## Mg$_3$SSe$_2$ [Cc, No. 9]
DFT (PBEsol) results
static relative permittivity: 7

## Ga2AlPAs2 [Imm2]
DFT (PBEsol) results
remark: doubtful
static relative permittivity: 13

## MgAg$_2$SiTe$_4$ [I$\bar{4}$2m, No. 121]
DFT (PBEsol) results
remark: doubtful
static relative permittivity: 12

## lithium zinc nitride Li$_4$ZnN$_2$ [R$\bar{3}$m, No. 166]
DFT (PBEsol) results
static relative permittivity: 10

## rubidium lithium copper arsenide RbLiCuAs [P2$_1$/m, No. 11]
DFT (PBEsol) results
remark: doubtful
static relative permittivity: 16

## sodium yttrium scandium selenide Na$_2$YScSe$_4$ [P2/m, No. 10]
r2SCAN+D3(BJ) results
static relative permittivity: 14

## ordered CdAl$_{0.5}$In$_{1.5}$O$_4$ [R$\bar{3}$m, No. 166]
DFT (PBEsol) results
remark: doubtful
static relative permittivity: 11

## rubidium vanadium nitride RbVN$_2$ [Fd$\bar{3}$m, No. 227]
r2SCAN+D3(BJ) results
remark: doubtful
static relative permittivity: 50

## ordered Mg$_{0.5}$Cd$_{0.25}$Hg$_{0.25}$Se [Cm, No. 8]
DFT (PBEsol) results
remark: doubtful
static relative permittivity: 11

## KRb5Br6 [Cm]
DFT (PBEsol) results
static relative permittivity: 5

## ordered MgAl$_{0.5}$Ga$_{1.5}$S$_2$Se$_2$ [P1, No. 1]
DFT (PBEsol) results
static relative permittivity: 9

## magnesium lead sulfide Mg$_2$PbS$_3$ [P$\bar{3}$m1, No. 164]
DFT (PBEsol) results
static relative permittivity: 28

## beryllium zinc telluride BeZnTe$_2$ [Cm, No. 8]
DFT (PBEsol) results
static relative permittivity: 10

## ordered In$_{0.2}$Al$_{0.8}$As$_{0.6}$Sb$_{0.4}$ [Imm2, No. 44]
DFT (PBEsol) results
remark: doubtful
static relative permittivity: 14

## Rb$_2$KTa$_2$NbO$_9$ [P3m1, No. 156]
DFT (PBEsol) results
static relative permittivity: 72

## YSiGeTaO$_8$ [I$\bar{4}$m2, No. 119]
DFT (PBEsol) results
static relative permittivity: 14